Simulation summary

| formula | system | method | remark | result |
|---|---|---|---|---|
| V_O with 2 added F near the a-HfO2/a-InGaZnO4 interface | d_int = 5.7 Å (in a-HfO2, from interface #1) | r2SCAN meta-GGA | one site in one model; the glass itself may hold the carrier; includes a wider rearrangement of the stack; involves a charge at which the stack's own anions bond to each other; the same calculation in HSE06 missed its lab check | trap energy ET − EV for the +2/0 transition, with respect to the a-InGaZnO4 valence band 0.36 eV |
| V_O with added N near the a-SiO2/a-InGaZnO4 interface | d_int = 3.1 Å (in a-InGaZnO4, from interface #2) | HISS | one site in one model; a metastable level in HSE06; the same calculation in HSE06 missed its lab check | trap energy ET − EV for the +2/+1 transition, with respect to the a-InGaZnO4 valence band 1.89 eV; trap energy ET − EV for the +1/0 transition, with respect to the a-InGaZnO4 valence band 2.12 eV; trap energy ET − EV for the 0/-1 transition, with respect to the a-InGaZnO4 valence band 2.52 eV |
| near-interfacial V_O in an amorphous Al2O3/InGaZnO4 bilayer, both layers amorphous | d_int = 0.4 Å (in a-Al2O3, from interface #2) | TASK | one site in one model; one charge is only metastable; the defect moves or rebonds away from this site; includes a wider rearrangement of the stack; an unsure charge correction; a lower structure may be missing; the same calculation in HSE06 missed its lab check | trap energy ET − EV for the +2/0 transition, with respect to the a-InGaZnO4 valence band 3.10 eV |